Computed values

Formula, Space group, Case, Method, Result
TaTiSi4, C2/m, on the lattice of ZrTiSi4, r2SCAN+SOC, density of electronic states g(E) within roughly 0.2 eV on either side of the Fermi level 0.385 states/eV per atom
lead cadmium tin antimonide PbCdSn2Sb4, I-4, under biaxial strain of +1.6% in the (001) plane, r2SCAN, "density of electronic states g(E) within roughly 0.2 eV on either side of the Fermi level 0.292 states/eV per atom; strain energy Es 1.721 meV per atom; average in-plane normal stress (+ tensile, − compressive) 0.458 GPa"